hybrid DFT (HSE06) run on bixbyite indium sesquioxide, substitutional F impurity at the O site adjacent to a vacancy on the O sublattice (FO–VO) finished: binding energy of the complex (positive if bound) for (F_O–V_O)••• from F_O• + V_O•• = -0.66 eV, binding energy of the complex (positive if bound) for (F_O–V_O)•• from F_O• + V_O• = -0.30 eV, binding energy of the complex (positive if bound) for (F_O–V_O)• from F_O• + V_O• + e⁻ = 0.04 eV